At the DFT (r2SCAN) level, YRh2In (Fm-3m) shows a volume per atom of 18.0 Å³ per atom.
At the r²SCAN+rVV10 level, C16H14N4O2S (P-1) shows a volume per atom of 9.3 Å³ per atom.